DFT results

With r²SCAN, we obtain for polar orthorhombic Hf0.5Zr0.5O2 (space group 29) with cation-site Mg at 3.12% and compensating O vacancies on 1.56% of the O sublattice ((001) film at -1% biaxial strain, one quasi-random Zr16Hf15MgO63 cell, uniform polarization reversal with oxygen crossing the cation planes, through Pbcm) (remark: not checked against measurements) a switching barrier Eb of 152.1 meV per formula unit, an end-point energy difference of the switching path (final minus initial) at fixed dopant arrangement of 0.7 meV per formula unit and a Ps = ΔP/2 along the c axis of 66.5 μC cm⁻². Calculations on the loss of one H atom from adsorbed CH2OH to the Al/Ni-terminated NiAl(110) surface, leaving CHOH* and H* with optB88-vdW//rev-vdW-DF2 (remark: not checked against measurements) yield a reaction energy relative to isolated adsorbed species, without coadsorbate interactions of 0.34 eV. Calculations on an isolated pair of neutral B and Cs atoms (lowest electronic state found, classical scattering by the repulsive part of the potential, by centre-of-mass energy) with scalar-relativistic ωB97M-V (remark: not checked against measurements) yield a diffusion cross section at 100 eV of 3.11 Å² and a diffusion cross section at 300 eV of 1.65 Å². With HSE06, we obtain for an arsenic atom occupying a niobium lattice site in rhombohedral LiNbO3 (No. 161) (with the pure elements as reservoirs) (remark: a hybrid suits this metal reservoir poorly; not checked against measurements) a defect formation energy at mid-gap of 6.25 eV, a preferred defect charge q with the electron chemical potential at mid-gap of 0.00 e, a formation energy (charge +4, Fermi level at VBM) of 0.56 eV, a formation energy (charge +2, Fermi level at VBM) of 3.39 eV, a formation energy (charge 0, Fermi level at VBM) of 6.25 eV and a formation energy (charge -2, Fermi level at VBM) of 13.44 eV.